compound & symmetry & case & method & remark & result \\
\hline
a single Pd adatom at an A step (with a square microfacet) of Ru(0001) & - & - & transition-state theory on PBEsol & the same calculation in r2SCAN+rVV10 missed its lab check on barriers & hop-over (roll-over) step-descent rate per path at 25 °C 1.8 s⁻¹; hop-over (roll-over) step-descent rate per path at 100 °C 480 s⁻¹; hop-over (roll-over) step-descent rate per path at 250 °C 280000 s⁻¹; hop-over (roll-over) step-descent rate per path at 400 °C 9.4e+06 s⁻¹ \\
monoclinic HfO2 & P21/c & Ba on Hf's site next to a vacancy of O, charge -3, spin 1/2, on the O site with 3 Hf at a mean 2.08 Å, about C1 symmetry, nucleus: Ba with 7 O at 2.39 to 3.08 Å, part of the defect, 3.39 Å from the atom with the most spin & DD-PBE0 on HSE06 geometries & - & quadrupole coupling constant eQV_zz/h of ¹³⁷Ba -116 MHz; spin density integrated over the atom's Voronoi cell 0.024 electrons \\
amorphous Ga2O3 & - & O atom (bonded to 3 Ga; 2.78 Å from the defect) at an O vacancy holding two H (charge +2; as one H on metal and a hydroxyl; the missing O was bonded to 3 Ga; nearest metals Ga at 1.9 Å, Ga at 2.3 Å, Ga at 2.5 Å, Ga at 2.7 Å and Ga at 2.9 Å) & LAK on r²SCAN geometries & such values missed their lab check; a learned potential made the glass & C_Q (e²qQ/h) of ¹⁷O 3.42 MHz \\
cubic gallium(III) phosphide & - & arsenic at an interstitial site & HSE06 & a lower state may be missing; the guest may have taken a host atom's site; this method missed its lab check & (+/0) donor level above the valence band 0.63 eV; (+/0) donor level below the conduction band 1.63 eV \\
reaction Al(Me-amd)Cl* → AlCl* + Me-amd* on Al-terminated NiAl(100) & - & Me-amd: N,N'-dimethylacetamidinate & optB88-vdW//rev-vdW-DF2 & the same calculation in rev-vdW-DF2 missed its lab check & Ea from the adsorbed reactant 0.72 eV \\
monoclinic zirconium dioxide & No. 14 & chlorine dopant on an oxygen site next to an yttrium dopant on a zirconium site, charge +1, spin 1/2, on the O site with 3 Zr at a mean 2.09 Å, about C1 symmetry, nucleus: O with 3 Zr at 2.21 to 2.30 Å and 1 Cl at 2.37 Å, with the most spin & PBEsol on HSE06 geometries & this charge is never the stable one & isotropic ¹⁷O hyperfine constant A_iso -25.5 MHz; anisotropic ¹⁷O hyperfine coupling constant b (A∥ = a + 2b) -86.4 MHz; nuclear quadrupole coupling constant of ¹⁷O -8.81 MHz; spin density integrated over the atom's Voronoi cell 0.568 electrons \\
gas-phase silylation Ni(tmeda)Cl2 + SiHCl3 → Ni(SiCl3)(tmeda)Cl + HCl & - & tmeda: tetramethylethylenediamine & PW6B95-D3(BJ)//ωB97X-D3(BJ) (ωB97X-V for some structures) & not checked against measurements & transition-state enthalpy relative to the separated reactants at 298 K for the triplet pathway 113.9 kJ mol⁻¹ \\
zinc-blende GaAs & F-43m & S on As's site next to a vacancy of Ga, charge 0, spin 1, about Cs symmetry, nucleus: Ga with 4 As at 2.44 to 2.47 Å, 2.44 Å from the atom with the most spin, mean of 2 alike & HSE06 & the ground state is unsure; the isotropic part lacks core polarization & Fermi contact term for ⁶⁹Ga -25.1 MHz; b(⁶⁹Ga) (axial hf term, A∥ = a + 2b) 1.87 MHz \\
α-Al2O3 & R-3c & Pt on Al's site, in its lowest form at each charge & HSE06 & the supercell may bias an open shell's anisotropy; not checked against measurements & slope of the defect formation energy versus biaxial strain in the (001) plane (tensile positive) for charge state 0 -231 meV/%; lowest slope of formation energy vs. tensile strain among defect orientations, uniaxial stress along [100], charge 0 -114 meV/%; rate of change of the formation energy with uniaxial-stress tensile strain along [100], q = 0, highest value over orientations -48 meV/% \\
low-cristobalite SiO2(101) (single-silanol coverage: 4.9 nm⁻²) & - & band of the Si-O stretch of O bonded to Hf and Si (mixed with the umbrella of SiH3 bonded to O; antisymmetric Hf-O stretch of O bonded to Hf and Si; the lower in wavenumber of 2 such; one mode per cell) at the reacting site after the step Hf-O-H* + SiH3(NiPr2) → Hf-O-SiH3* + HNiPr2 (earlier: HfCl4 binds at O-H and loses Cl as HCl, then H2O replaces the grafted group's Cl with OH, releasing HCl (three times)), 1.6 nm² cell & r²SCAN+rVV10 & the product may have lower forms & average length of the stretching bonds 1.621 angstrom; interatomic force constant along the bond axis, from the Cartesian Hessian 25.9 eV/Å²; relative contribution of the named vibration to the band 39 % \\
gaseous MgCpPh & - & name: (cyclopentadienyl)(phenyl)magnesium & binary-encounter-Bethe (BEB) theory on Hartree-Fock orbitals with an ωB97M-V threshold & not checked against measurements & total cross section for ionization by electron impact at 10 eV 0.935 Å²; total cross section for ionization by electron impact at 12 eV 2.77 Å²; total cross section for ionization by electron impact at 15 eV 5.52 Å²; total cross section for ionization by electron impact at 20 eV 10.9 Å²; total cross section for ionization by electron impact at 30 eV 18.8 Å²; total cross section for ionization by electron impact at 50 eV 25.1 Å² \\
amorphous GaZnO_x (Ga/Zn = 1/1) & - & Zn atom (bonded to 4 O; 3.58 Å from the defect) at interstitial H (charge -1; as a hydroxyl; nearest metals Zn at 2.6 Å, Ga at 2.6 Å, Zn at 2.7 Å, Zn at 2.8 Å and Ga at 2.9 Å) & r2SCAN & not checked against measurements; a learned potential made the glass; metals trap two of the electrons; without the cell's charged background, about 0.2 eV higher per unit of positive charge; with the core hole its sign may differ & Zn 1s binding energy shift in the initial-state approximation, relative to the Zn mean in the pristine film 0.05 eV; initial-state Zn 1s core-level binding energy shift relative to the same atom in the defect-free structure -0.04 eV \\
amorphous In-Ga-Zn oxide (In:Ga:Zn = 3:1:1) & - & O atom (bonded to 2 In and 1 Ga; 2.42 Å from the defect) at interstitial H (charge -1; as H on metal; nearest metals Zn at 1.6 Å, In at 2.0 Å, In at 2.7 Å, Ga at 3.1 Å and In at 3.4 Å) & r2SCAN & not checked against measurements; a learned potential made the glass; usually not the lowest form at this charge; without the cell's charged background, about 0.2 eV higher per unit of positive charge; with the core hole its sign may differ & O 1s binding energy shift in the initial-state approximation, relative to the O mean in the pristine film -0.68 eV; initial-state O 1s core-level binding energy shift relative to the same atom in the defect-free structure -0.57 eV \\
amorphous InGaO_x (In/Ga = 1/5) & - & H atom (neighbours Ga at 1.61 Å (which has 3 O), In at 2.33 Å (4 O); nearest O at 2.37 and 2.56 Å) at an O vacancy with one H 2.8 Å away (charge 0; as H on metal; the missing O was bonded to 1 In and 2 Ga; the metals nearest to the vacant site are Ga at 2.1 Å, In at 2.2 Å, Ga at 2.6 Å, In at 2.8 Å and Ga at 3.2 Å) & r2SCAN & not checked against measurements; a learned potential made the glass; this form is never the stable one in HSE06 & isotropic ¹H HFCC 28 MHz; principal hyperfine parameter Aii of ¹H (smallest in magnitude) 25.2 MHz; A_mid(¹H) (hyperfine principal value of intermediate magnitude) 26.6 MHz; ¹H hyperfine coupling tensor principal component (largest in magnitude) 32.3 MHz \\
amorphous multicomponent oxide with In, Ga and Zn cations in a mole ratio of 2:1:3 & - & O atom (neighbours Zn at 1.92 Å (which has 4 O), In at 2.10 Å (6 O), In at 2.15 Å (6 O), In at 2.25 Å (6 O)), defect-free, quenched sample 1, rearranged to a lower form, 1 eV broadening, energy scale calibrated to ZnO's measured peak & LAK with a full core hole on r²SCAN geometries & not checked against measurements; a learned potential made the glass & O K-edge XANES peak height (absolute cross section, peak 1 of 2) 1.06 Mb; X-ray absorption cross-section σ at the 2nd of 2 O K-edge peaks 0.70 Mb \\
fluorinated (111)-oriented slab of bixbyite In2O3 with 3.4 × 10¹⁴ fluorine atoms per cm² & - & ligand transfer F* + SiCl3(CH3) → Cl* + SiFCl2(CH3), which hands Cl to a top In atom (originally bonded to 3 O and 3 F), 1.78 nm² cell & r²SCAN+rVV10 & not checked against measurements; the reagent may bind far more strongly at the surface's O & adsorption energy before reaction (negative if bound) -0.51 eV \\